{"compound": "B3Sb2As", "space_group": "P3m1", "method": "evGW0@PBEsol", "calculated E_gap [eV]": 1.27}
{"compound": "Co3PtCu2", "space_group": "#38", "method": "DFT (PBEsol)", "density of electronic states g(E) within roughly 0.2 eV on either side of the Fermi level [states/eV per atom]": 1.029, "spin polarisation in the vicinity of the Fermi level [%]": -67.00, "largest single-site spin moment (m_max) [Bohr magnetons]": 1.782}
{"compound": "BeZn2Te3", "space_group": "Cmc21", "method": "DFT (r2SCAN)", "mean atomic volume [Å3/atom]": 26.5}
{"compound": "C12H12N2S2", "space_group": "#2", "method": "r2SCAN+D3(BJ)", "direction-averaged hole mass m_h (harmonic mean) [m_0]": 1.901}